DFT results

According to r2SCAN meta-GGA, the (110) facet of C15 MgCu₂ (outermost layer a half-occupied layer of Cu, subsurface MgCu) has a directionally averaged tensile surface stress of 0.8 N/m.